First-principles data

scalar-relativistic r²SCAN predicts that a neutral Y atom interacting with a neutral Zr atom in vacuum (most stable electronic state found, plus sign indicates excess positive charge on the Zr side) has a dipole moment μ at an interatomic distance of 2.2 Å of -1.40 D and a dipole moment μ at an interatomic distance of 2.4 Å of 1.00 D.

r²SCAN+rVV10 predicts that a single Mo atom adsorbed on Cu(111) (remark: this method missed its lab check on barriers) has an E_d (hopping, easiest direction) of 0.021 eV.

HSE06 on r²SCAN geometries gives an In atom (bonded to 6 O at 2.06 to 2.36 Å) in amorphous In-Ga oxide (In:Ga = 1:1) (defect-free, quenched sample 1) (remark: such values missed their lab check, which had only other elements; a learned potential made the glass) a ¹¹⁵In quadrupolar coupling constant C_Q of -250 MHz.

CCSD(T)//ωB97X-D3(BJ) gives the gas-phase dissociative ionization e⁻ + SiH3(CH2tBu) → SiH3⁺ + CH2tBu + 2 e⁻ (remark: not checked against measurements) a thermochemical threshold at 0 K of 11.71 eV.